formula  space group  functional  remark  resistivity from phonons at 300 K (in the basal plane) [μΩ cm]  resistivity from phonons at 300 K (along c) [μΩ cm]  electron-phonon coupling constant λ  electrons' mean free path at 300 K [nm]
YRu$_{2}$AlSi  I4mm, No. 107  DFT-PBEsol  doubtful  30.06  105.5  0.160  10.54